Simulation summary

DFT (r2SCAN) gives hexagonal titanium diboride a n(Ti 3d) per atom summed over filled states of 2.9, a centre of gravity of the occupied Ti 3d states with respect to the Fermi energy of -3.29 eV, a n(B 2p) per atom summed over filled states of 2.6 and a centre of gravity of the occupied B 2p states with respect to the Fermi energy of -5.29 eV.
r2SCAN+rVV10 gives Y2Te (Pnma) an Y 4d contribution to N(E_F) in states per eV per Y atom of 0.85, a Te 5s contribution to N(E_F) in states per eV per Te atom of 0.010 and a Te 5p contribution to N(E_F) in states per eV per Te atom of 0.054.
DFT (r2SCAN) gives PtTi4S8 (C2/m) a C44 of 57.3 GPa, a C55 of 28.5 GPa, a C66 of 21.3 GPa, a C15 of -1.9 GPa, a C25 of -8.5 GPa and a C35 of 6.9 GPa.
r2SCAN+rVV10 predicts that orthorhombic BiLi₄K₂Sb (Pmm2) has an energy offset between the first and second valence bands of 0.48 eV.
DFT (r2SCAN) gives Ca3Cu2Ge4 (C2/m) a maximum ρλ over the transport axes of 50.0 ×10⁻¹⁶ Ω m².
DFT (r2SCAN) predicts that tetragonal Zn₄RhY₅ (P4/mmm) has a ħω_p of 4.02 eV, a square root of the mean-square Fermi velocity of 4.27 ×10⁵ m/s, a ρ_0λ product of 13.9 ×10⁻¹⁶ Ω m², a minimum plasma energy ħω_p of 3.16 eV, a largest principal value of ω_p of 4.39 eV and a ρλ along the most favorable axis of 12.1 ×10⁻¹⁶ Ω m².
hybrid DFT (HSE06) gives Na2PrHoSe4 (P2/m) (remark: 4f levels left out) a computed energy band gap of 2.52 eV.
DFT (r2SCAN) predicts that Ba2Zn2Sn3 (Cmcm) has a reflectance at 450 nm of 55 %, a reflectance at 550 nm of 58 %, a reflectance at 633 nm of 58 % and a reflectance at 650 nm of 58 %.
r2SCAN+rVV10 gives monoclinic C₈H₉NO₃ (P2₁) a m_e* (4° from a*) of 2.2 mₑ, an electron effective mass m_e* along the b direction of 2.2 mₑ and a m_e* (4° from [001]) of 11 mₑ.
DFT (r2SCAN) predicts that monoclinic Zn₄PtPd (C2/m) has a shortest Pd–Zn distance of 2.67 Å, a shortest Pt–Zn distance of 2.67 Å and a minimum Zn–Zn interatomic distance of 2.68 Å.
DFT (r2SCAN) gives tetragonal Al₂RuNi (P4/mmm) an average Bader charge of Ni of -1.32 e, an average Bader charge of Ru of -2.73 e and an average Bader charge of Al of 2.03 e.
r2SCAN+rVV10 shifted to the HSE06 gap gives rhombohedral BiTl₂KCl₆ (R3) an optical absorption edge at 1 μm⁻¹ (direct transitions only) of 4.60 eV, a computed absorption onset relative to the band gap of 0.12 eV, an optical absorption edge at 10 μm⁻¹ (direct transitions only) of 4.96 eV, a linear absorption coefficient (direct transitions, 589 nm) of 0.00 per μm and a maximum theoretical PV efficiency for a 0.5-micrometer-thick absorber (direct absorption only) of 0.0 %.
r2SCAN+U predicts that Sr6Co2RuO12 (C2/m) has a total magnetic moment per atom of 0.29 μB/atom.
DFT (r2SCAN) gives Rh4PtZn2Sn (P4/mmm) an average interband contribution to Im(ε) in the 800–2500 nm range of 47.
DFT (r2SCAN) predicts that cubic ReYbSr₂O₆ (Fm-3m) has a computed energy band gap of 0.00 eV.
DFT (r2SCAN) gives hexagonal Ta₄C₂SbAs (P-6m2) a mean Ta Bader volume of 12.9 Å^3, a mean C Bader volume of 11.8 Å^3, a mean Sb Bader volume of 24.2 Å^3 and a mean As Bader volume of 20.1 Å^3.